DFT results

Compound; Symmetry; Case; Method; Remark; Result
HfZrO4; Pc; F on O's site next to Y on Hf's site, polar orthorhombic phase, Hf and Zr in alternate (001) planes, charge -1, spin 1/2, on the O site with 1 Hf and 2 Zr at a mean 2.11 Å, about C1 symmetry, nucleus: O with 2 Zr at 2.14 to 2.17 Å and 2 Hf at 2.14 to 2.19 Å, 2.17 Å from the atom with the most spin; r2SCAN on HSE06 geometries; "this charge is never the stable one; in a test radical the isotropic part was over 25% off the all-electron value"; "isotropic ¹⁷O HFCC -8.19 MHz; ¹⁷O anisotropic hfi parameter (A∥ − a)/2 -6.81 MHz"
alpha-Al2O3; -; Rh_{i} defect, charge +1, spin 1, about S6 symmetry, nucleus: O with 4 Al at 1.88 to 2.09 Å and 1 Rh at 2.15 Å, 2.15 Å from the atom with the most spin, mean of 6 alike; r2SCAN on HSE06 geometries; in a test radical the isotropic part was over 25% off the all-electron value; "isotropic ¹⁷O HFCC -36.0 MHz; ¹⁷O anisotropic hfi parameter (A∥ − a)/2 -7.99 MHz"
wurtzite ZnO; P63mc; Cu on Zn's site next to interstitial Li, charge +1, spin 1/2, about C1 symmetry, nucleus: O with 1 Cu at 1.89 Å and 3 Zn at 1.98 to 2.04 Å, 1.89 Å from the atom with the most spin; DD-PBE0 on HSE06 geometries; -; "isotropic ¹⁷O HFCC -23.5 MHz; ¹⁷O anisotropic hfi parameter (A∥ − a)/2 -13.7 MHz; e²qQ/h for ¹⁷O -1.51 MHz; net unpaired spin inside the atomic Voronoi polyhedron 0.077 electrons"
monoclinic ZrO2; P21/c; Hf on Zr's site next to La on Zr's site, charge 0, spin 1/2, about C1 symmetry, nucleus: O with 1 Hf at 2.04 Å, 1 O at 2.11 Å, 1 Zr at 2.12 Å and 1 La at 2.38 Å, with the most spin; r2SCAN on HSE06 geometries; "a lower, rearranged state exists; in a test radical the isotropic part was over 25% off the all-electron value"; "isotropic ¹⁷O HFCC -77.4 MHz; ¹⁷O anisotropic hfi parameter (A∥ − a)/2 -75.1 MHz"
zircon (ZrSiO4); -; H_{i}–H_{i} center, charge +1, spin 1/2, about C1 symmetry, nucleus: O with 1 Si at 1.61 Å and 2 Zr at 2.16 to 2.21 Å, 2.16 Å from the atom with the most spin; r2SCAN on HSE06 geometries; "this charge is never the stable one; in a test radical the isotropic part was over 25% off the all-electron value"; "isotropic ¹⁷O HFCC -2.21 MHz; ¹⁷O anisotropic hfi parameter (A∥ − a)/2 -1.77 MHz"
monoclinic HfO2; P21/c; Ba on Hf's site next to W on Hf's site, charge -1, spin 1/2, about C1 symmetry, nucleus: O with 1 W at 2.11 Å and 3 Hf at 2.20 to 2.30 Å, 2.11 Å from the atom with the most spin; r2SCAN on HSE06 geometries; in a test radical the isotropic part was over 25% off the all-electron value; "isotropic ¹⁷O HFCC -8.22 MHz; ¹⁷O anisotropic hfi parameter (A∥ − a)/2 -5.66 MHz"
α-quartz SiO2; P3221; Zr_{Si}–S_{O} center, charge +1, spin 1/2, about C1 symmetry, nucleus: O with 2 Si at 1.60 to 1.62 Å, 3.05 Å from the atom with the most spin, the lower in isotropic coupling's size of 2 such; hybrid DFT (HSE06); -; "isotropic ¹⁷O HFCC -2.27 MHz; ¹⁷O anisotropic hfi parameter (A∥ − a)/2 -2.17 MHz; e²qQ/h for ¹⁷O -5.06 MHz; quadrupolar asymmetry parameter η_Q 0.18; net unpaired spin inside the atomic Voronoi polyhedron 0.012 electrons; PAW-sphere p spin population of the atom 0.009 electrons"
β-Ga2O3; -; Mg_{Ga}–Be_{Ga} center, charge -1, spin 1/2, on the Ga site with 4 O at a mean 1.84 Å and the Ga site with 6 O at a mean 2.00 Å, about C1 symmetry, nucleus: O with 1 Be at 1.66 Å and 2 Ga at 1.93 Å, 2.63 Å from the atom with the most spin; PBEsol on HSE06 geometries; -; "isotropic ¹⁷O HFCC -4.31 MHz; ¹⁷O anisotropic hfi parameter (A∥ − a)/2 -14.3 MHz; e²qQ/h for ¹⁷O 3.86 MHz; net unpaired spin inside the atomic Voronoi polyhedron 0.093 electrons"